| compound | system | theory | remark | Pd 3d5/2 core-level binding energy (CLBE, Fermi-level reference, aligned to one measured peak) [eV] | E_B(Pd 3d5/2) − E_B(substrate Pd 3d5/2) [eV] |
|---|---|---|---|---|---|
| bare Pd(111) surface | surface Pd atom (bonded to 9 Pd, and to Si of the adsorbate; level with the adsorbate-free surface's top heavy atom; one of 2 alike) beside reacted SiH2I2 (split into SiH (on Pd), H (on Pd) and 2 × I (on Pd)), coverage 0.95 per nm² | PBEsol ΔSCF on r2SCAN+rVV10 geometries | its lab check passed, but had no case like this; other products may be lower | 335.70 | 0.62 |